Calculated properties

Calculations on MoO$_{2}$(10$\bar{1}$) [P2$_{1}$/c]/SrCuAs(10$\bar{1}$0) [P6$_{3}$/mmc] with r2SCAN+rVV10 with HSE06 band edges (remark: this method failed a lab check: a barrier's change between two metals on one substrate) yield an n-SBH of 0.67 eV and a p-SBH of -0.14 eV.
Calculations on P-6m2 WC(10-10) on F-43m VFeSb(100) with r2SCAN+rVV10 (remark: this method failed a lab check: work of separation) yield a work of separation of 3.51 J m⁻².
With a dielectric-dependent hybrid + spin-orbit coupling, we obtain for the interface of KTa$_{x}$Nb$_{1-x}$O$_{3}$ (x = 0.75) with Y$_{x}$Bi$_{1-x}$ScO$_{3}$ (x = 0.5), strained to SrHf$_{0.5}$Sn$_{0.5}$O$_{3}$ (001) a VBO (KTa$_{0.75}$Nb$_{0.25}$O$_{3}$ relative to Y$_{0.5}$Bi$_{0.5}$ScO$_{3}$) of -0.522 eV, a computed E$_{g}$(KTa$_{0.75}$Nb$_{0.25}$O$_{3}$) of 3.294 eV and a computed E$_{g}$(Y$_{0.5}$Bi$_{0.5}$ScO$_{3}$) of 4.106 eV.
With r2SCAN+rVV10, we obtain for R-3m Sb(0001) on R-3 Y6WO12(10-11) a minimum interfacial distance of 2.15 Å and an interface dipole of 0.79 eV.
With r2SCAN+rVV10, we obtain for Fd-3m MgRh2O4(110) on F-43m BeSe(110) a work of separation of 1.98 J m⁻², a minimum interfacial distance of 1.49 Å and an interface dipole of -0.72 eV.
Calculations on the BaTe$_{2}$(101) [I4/mcm]/MnTe(10$\bar{1}$0) [P6$_{3}$/mmc] heterointerface with r2SCAN+rVV10 with HSE06 band edges yield a VBO (BaTe$_{2}$ relative to MnTe) of -0.14 eV and a CBO (BaTe$_{2}$ relative to MnTe) of -0.13 eV.
Calculations on TiAl(101) on CaTiO3(001) (orthorhombic perovskite structure) with r2SCAN+rVV10 with HSE06 band edges yield an n-SBH of -0.05 eV.
With HSE06 + spin-orbit coupling, we obtain for Cd0.1875Mg0.8125S/Ge on Ge(110) a VBO (Cd$_{0.1875}$Mg$_{0.8125}$S relative to Ge) of -2.876 eV, a computed E$_{g}$(Cd$_{0.1875}$Mg$_{0.8125}$S) of 3.899 eV and a computed E$_{g}$(Ge) of 0.716 eV.
Calculations on Pnma TiSi(210) on R-3c Al2O3(01-12) with r2SCAN+rVV10 with HSE06 band edges (remark: this method failed a lab check: a barrier's change between two metals on one substrate) yield an n-SBH of 3.52 eV and a p-SBH of 4.67 eV.
Calculations on substitutional Sn on the Si site at the MoSi$_{2}$(110)/Si(111) interface (at a coverage of 1.95 × 10¹⁴ atoms cm⁻²) with r2SCAN (remark: a nearly equal site gives another shift; the contact is strongly strained; an idealized interface; this method failed its lab check) yield a ΔE vs. main interface site (Si site, Si interior) of 0.49 eV, an energy at the substitutional site in the sixth Si atomic layer relative to the main interface site of 0.46 eV, an E$_{rel}$ (substitutional, Si atomic layer 3, main interface site = 0) of 0.36 eV, a relative energy when substituting for Si in the first Si atomic layer (main interface site = 0) of 0.40 eV, a site energy w.r.t. the main interface site (substituting for Si, 1st MoSi$_{2}$ atomic layer) of 0.00 eV and an E(Si site, bulk MoSi$_{2}$) − E(main interface site) of 2.28 eV.
Calculations on the AlInAs$_{2}$(100) [P$\bar{4}$m2] [zincblende (110)]/CuI(11$\bar{2}$0) [P6$_{3}$mc] heterointerface with r2SCAN+rVV10 with HSE06 band edges yield a VBO (AlInAs$_{2}$ relative to CuI) of 0.35 eV and a CBO (AlInAs$_{2}$ relative to CuI) of -0.85 eV.
Calculations on the ZnSe(110) [F$\bar{4}$3m]/AlInAs$_{2}$(112) [P$\bar{4}$m2] [zincblende (110)] heterointerface, fit 2 with r2SCAN+rVV10 with HSE06 band edges (remark: not checked against measurements) yield a VBO (ZnSe relative to AlInAs$_{2}$) of -0.79 eV and a CBO (ZnSe relative to AlInAs$_{2}$) of 0.15 eV.